Computed values

When Bi2CuInO6 [P21/c] is calculated with r²SCAN+rVV10, the largest atomic magnetic moment is 0.96 μ_B, the volume magnetization μ$_{0M}$ is 0.00 T and the energy gain of the FM state over the most stable alternative spin configuration is -11 meV per magnetic atom.
When MoSi$_3$ [Pmma] is calculated with DFT-r2SCAN, the mass density is 4.82 g/cc, the energy relative to the most stable decomposition products is 95 meV per atom, the cohesive energy (E$_{coh}$) is 5.17 eV atom⁻¹ and the electronic DOS g(E$_F$) is 0.19 per eV per atom.
When Y2HfSi [Pbcm] is calculated with DFT-r2SCAN, the volume per atom is 25.2 Å3/atom.
We ran DD-r²SCANH with spin-orbit coupling on NaNbO$_3$ [Fd$\bar{3}$m] and found that its lowest direct band-to-band transition energy minus band gap in DD-r2SCANH is 0.36 eV.